DFT results

Calculations on the reaction Si-O + H2S → Si-SH + H-O of one molecule with one Si-O bond in FSG (SiOF) with 7 at.% F (modeled as Si36F8O68) (single bond of length 1.62 Å chosen for a low saddle-point energy, nearest neighbours 1 F and 3 O for the attacked Si and 2 Si for the leaving O, angle at the latter 122°) with r²SCAN on r²SCAN+rVV10 geometries (remark: barely checked against measurements; the glass is a bond-switching model; probably about 0.2 eV too low, to judge by coupled cluster on molecules) yield a transition-state energy (relative to the free gas and the empty glass) of 1.66 eV and an activation barrier (from the molecule's lowest state beside the bond) of 1.38 eV. Calculations on the reaction Ge-Ge + H2O → Ge-OH + H-Ge of one molecule with one Ge-Ge bond in a-GeSe (3-bond average, typical sites) with PBE0-D3(BJ) on r²SCAN+rVV10 geometries (remark: barely checked against measurements; a learned potential made the glass; probably about 0.2 eV too low, to judge by coupled cluster on molecules; many such bonds gave no path; at some sites the attacked bond doesn't fully break; at some sites it includes a lasting rearrangement of the glass) yield a transition-state energy (relative to the free gas and the empty glass) of 1.86 eV. With r²SCAN on r²SCAN+rVV10 geometries, we obtain for the reaction Si-O + HBr → Si-Br + H-O of one molecule with one Si-O bond in ordinary-density a-SiO2 constructed with a bond-switching algorithm (one representative site, d(Si–O) = 1.6 Å, ∠Si–O–Si = 147°, attacked Si bound to 4 O, leaving O to 2 Si) (remark: barely checked against measurements; the glass is a bond-switching model; probably about 0.2 eV too low, to judge by coupled cluster on molecules; the highest of 3 saddles; the attacked bond doesn't fully break; a higher saddle may lie on the way) a transition-state energy (relative to the free gas and the empty glass) of 2.32 eV and an activation barrier (from the molecule's lowest state beside the bond) of 1.97 eV. With rev-vdW-DF2 on r²SCAN+rVV10 geometries, we obtain for the reaction Zr-O + NH3 → Zr-NH2 + H-O of one molecule with one Zr-O bond in amorphous ZrSiO4 (at one 1.99 Å bond picked as typical, with the attacked Zr bonded to 6 O, and the leaving O to 3 Zr at angles of 107° and 119° to the bond) (remark: barely checked against measurements; a learned potential made the glass; other bonds change too; probably about 0.2 eV too low, to judge by coupled cluster on molecules; the search is unsure in glasses with a metal; the attacked bond doesn't fully break) a transition-state energy (relative to the free gas and the empty glass) of 2.06 eV and an activation barrier (from the molecule's lowest state beside the bond) of 1.71 eV. Calculations on the reaction Si-O + HBr → Si-Br + H-O of one molecule with one Si-O bond in a-Hf2Si2O5N2 (at one 1.6 Å bond picked for a low transition state and for a low product, with the attacked Si bonded to 3 O and 1 N, and the leaving O to 1 Si and 1 Hf at an angle of 137° to the bond) with r²SCAN+rVV10 (remark: barely checked against measurements; a learned potential made the glass; probably about 0.2 eV too low, to judge by coupled cluster on molecules; the search is unsure in glasses with a metal; the highest of 2 saddles; the attacked bond doesn't fully break) yield a transition-state energy (relative to the free gas and the empty glass) of 0.82 eV. With HSE06-D3(BJ)//r²SCAN+rVV10, we obtain for the reaction Sb(CH3)3(g) → Sb(CH3)2* + CH3* (dissociative adsorption) at the two atoms of one dimer (bare As and bare As) on clean GaAs(001) β2(2×4) (outermost-layer dimer, 2.55 nm² slab cell) (remark: r2SCAN+rVV10 missed its lab check on barriers; a higher saddle may lie on the way) a transition-state energy (relative to the separated reactants) of 1.81 eV and a reverse barrier of 1.22 eV. Calculations on the reaction Al-O + CH3OH → Al-OCH3 + H-O of one molecule with one Al-O bond in a-LaAlO3 (one typical scissile bond of 1.75 Å, first coordination shell of the attacked Al: 4 O, of the leaving O: 2 Al, 2 La at 85°, 121° and 126° from the bond) with r²SCAN on r²SCAN+rVV10 geometries (remark: barely checked against measurements; a learned potential made the glass; other bonds change too; probably about 0.2 eV too low, to judge by coupled cluster on molecules; the search is unsure in glasses with a metal; the attacked bond doesn't fully break; a higher saddle may lie on the way) yield a transition-state energy (relative to the free gas and the empty glass) of 3.48 eV. With PBE0-D3(BJ) on r²SCAN+rVV10 geometries, we obtain for the reaction Si-CH3 + CH3OH → Si-OCH3 + CH4 of one molecule with one Si-CH3 bond in low-k organosilicate glass (SiCOH) with a 1:3 CH3:Si ratio (Si30C10O55H30 supercell) (3-bond average, typical sites) (remark: barely checked against measurements; the glass is a bond-switching model; probably about 0.2 eV too low, to judge by coupled cluster on molecules) a transition-state energy (relative to the free gas and the empty glass) of 1.70 eV and an activation barrier (from the molecule's lowest state beside the bond) of 2.00 eV. With r²SCAN on r²SCAN+rVV10 geometries, we obtain for the reaction Ta-O + HCl → Ta-Cl + H-O of one molecule with one Ta-O bond in a-Ta2O5 (single reaction site picked for a low TS: breaking bond 2.01 Å, first shell of attacked Ta 5 O, first shell of leaving O 3 Ta, angles to the bond at leaving atom 100° and 141°) (remark: barely checked against measurements; a learned potential made the glass; probably about 0.2 eV too low, to judge by coupled cluster on molecules; the search is unsure in glasses with a metal; the attacked bond doesn't fully break) a transition-state energy (relative to the free gas and the empty glass) of 0.69 eV and an activation barrier (from the molecule's lowest state beside the bond) of 0.27 eV. With r²SCAN on r²SCAN+rVV10 geometries, we obtain for the reaction Ti-O + H2S → Ti-SH + H-O of one molecule with one Ti-O bond in a-TiO2 (minimum encountered when sampling such bonds) (remark: barely checked against measurements; a learned potential made the glass; probably about 0.2 eV too low, to judge by coupled cluster on molecules; the search is unsure in glasses with a metal; the molecule may have easier ways to react; the attacked bond doesn't fully break; includes a lasting rearrangement of the glass) a transition-state energy (relative to the free gas and the empty glass) of 1.19 eV. With r²SCAN+rVV10, we obtain for the reaction Si-O + NH3 → Si-NH2 + H-O of one molecule with one Si-O bond in a-CaMgSi2O6 (at one 1.6 Å bond picked as typical, with the attacked Si bonded to 4 O, and the leaving O to 1 Si, 1 Mg and 1 Ca at angles of 118° and 144° to the bond) (remark: barely checked against measurements; a learned potential made the glass; other bonds change too; probably about 0.2 eV too low, to judge by coupled cluster on molecules; the search is unsure in glasses with a metal; leaves out any barrier to the bond's final parting) a transition-state energy (relative to the free gas and the empty glass) of 1.99 eV. Calculations on the reaction Si-O + NH3 → Si-NH2 + H-O of one molecule with one Si-O bond in amorphous La2Si2O7 (at one 1.62 Å bond picked for a low transition state, with the attacked Si bonded to 4 O, and the leaving O to 1 Si and 2 La at angles of 85° and 125° to the bond) with rev-vdW-DF2 on r²SCAN+rVV10 geometries (remark: barely checked against measurements; a learned potential made the glass; other bonds change too; probably about 0.2 eV too low, to judge by coupled cluster on molecules; the search is unsure in glasses with a metal; the highest of 3 saddles; a higher saddle may lie on the way) yield a transition-state energy (relative to the free gas and the empty glass) of 0.53 eV. Calculations on the reaction ZrCp(NMe2)3 → Zr(C5H5)(NMe2)2* + NMe2* (dissociative adsorption) on bare monoclinic HfO2(-111) (1.31 nm² simulation cell) with ωB97M-V//r²SCAN+rVV10 (remark: r2SCAN+rVV10 missed its lab check on barriers) yield a transition-state energy (relative to the separated reactants) of -2.26 eV and a reverse barrier of 1.41 eV. Calculations on the reaction B-N + CH3OH → B-OCH3 + H-N of one molecule with one B-N bond in amorphous SiBCN with 8% H (modelled as Si28B24N54C8H10) (at one 1.46 Å bond picked for a low transition state, with the attacked B bonded to 2 N and 1 C, and the leaving N to 1 B and 2 Si at angles of 109° and 114° to the bond) with r²SCAN+rVV10 (remark: barely checked against measurements; the glass is a bond-switching model; this glass's gap and easiest reactions may be those of defects; probably about 0.2 eV too low, to judge by coupled cluster on molecules; the attacked bond doesn't fully break) yield a transition-state energy (relative to the free gas and the empty glass) of 0.00 eV and an activation barrier (from the molecule's lowest state beside the bond) of 0.74 eV. With rev-vdW-DF2 on r²SCAN+rVV10 geometries, we obtain for the reaction Ge-O + CH3OH → Ge-OCH3 + H-O of one molecule with one Ge-O bond in a-GeO2 (one representative site, d(Ge–O) = 1.76 Å, ∠Ge–O–Ge = 126°, attacked Ge bound to 4 O, leaving O to 2 Ge) (remark: barely checked against measurements; a learned potential made the glass; probably about 0.2 eV too low, to judge by coupled cluster on molecules; the attacked bond doesn't fully break) a transition-state energy (relative to the free gas and the empty glass) of 0.93 eV and an activation barrier (from the molecule's lowest state beside the bond) of 1.45 eV. Calculations on the reaction B-O + CH3OH → B-OCH3 + H-O of one molecule with one B-O bond in amorphous Si28B6P4O75 (BPSG, 3 B : 2 P : 14 Si) (minimum encountered when sampling such bonds) with r²SCAN+rVV10 (remark: barely checked against measurements; the glass is a bond-switching model; probably about 0.2 eV too low, to judge by coupled cluster on molecules) yield a transition-state energy (relative to the free gas and the empty glass) of 0.30 eV.